First-principles data

Q: What does PBEsol + Landauer transport give for Mo at the Σ5 (310)[001] symmetric tilt grain boundary in bcc W (substituting for W, 1.26 solute atoms per nm²) (remark: the same calculation in r2SCAN missed its lab check on pure metals' clean boundaries; may not be converged)?
A: The specific resistance added to the clean boundary's is -0.010 fΩ m², the specific resistance is 1.01 fΩ m², the mean electron reflection probability is 49.1 % and the Landauer conductance per area is 0.4843 ×10¹⁵ S/m².

Q: What does PBEsol + SOC + Landauer transport give for the asymmetric Σ75 grain boundary (3 -4 0)/(2 -11 10) (52.2°) of Ir (fcc) with N at the interface (lowest arrangement found, 3.61 solute atoms per nm²) (remark: the same calculation in r2SCAN missed its lab check on pure metals' clean boundaries; the solute changed the boundary's structure)?
A: The specific resistance added to the clean boundary's is 0.119 fΩ m², the specific resistance is 0.731 fΩ m², the mean electron reflection probability (incident from the (3 -4 0) grain) is 58.8 %, the mean electron reflection probability (incident from the (2 -11 10) grain) is 58.3 % and the Landauer conductance per area is 0.8012 ×10¹⁵ S/m².